Calculated properties

When As1 Rh1 Th1 (F-43m) is calculated with revM06, the volume per atom is 23 A^3/atom. When Ag1 Sn1 Zr6 (Pm-3) is calculated with AM05, the volume per atom is 21 A^3/atom. We ran PET-OMat-S (machine-learned potential) on As2 Cu2 Ge1 (I-42d) and found that its volume per atom is 19 A^3/atom. We ran MACE-MPA-0 (machine-learned potential) on La1 Pd6 Zr1 (P4/mmm) (under uniaxial strain of -0.75% in the [100] direction) and found that its volume per atom is 18 A^3/atom. When Ga4 La1 Mg1 (P6/mmm) is calculated with PET-OMAD-S (machine-learned potential), the volume per atom is 20 A^3/atom. We ran r²SCAN on La1 Mg1 Pd1 (C2/m) (at 2 GPa) and found that its volume per atom is 24 A^3/atom. We ran r²SCAN on Al1 In4 N5 (Cm) (-1% (001) biaxial strain) and found that its volume per atom is 14 A^3/atom. We ran PBEsol on Zr5NiZn4 (P4/mmm) (+1.6% biaxial strain in the (001) plane) and found that its volume per atom is 18 A^3/atom. We ran PBEsol on C4 F2 In1 O2 (P-1) and found that its volume per atom is 13 A^3/atom. We ran HSE12s+SOC on Pt6 Sn1 Ta1 (P4/mmm) and found that its volume per atom is 16 A^3/atom. When La1 Se2 Tl1 (R-3m) is calculated with PET-OMat-S (machine-learned potential), the volume per atom is 33 A^3/atom. When Ca4Ti3O10 (I4/mmm) is calculated with mBEEF, the volume per atom is 12 A^3/atom. When Al4 In1 N1 Sb4 (I-4) (at 1 GPa) is calculated with PET-OMat-S (machine-learned potential), the volume per atom is 25 A^3/atom. We ran r²SCAN on RhAg2Cu2Al5 (Cm) and found that its volume per atom is 15 A^3/atom. When Co2 Fe9 Mo3 (Amm2) (at 10 GPa) is calculated with PBEsol, the volume per atom is 11 A^3/atom. When ε-InSe is calculated with r²SCAN+D3(BJ), the volume per atom is 30 A^3/atom.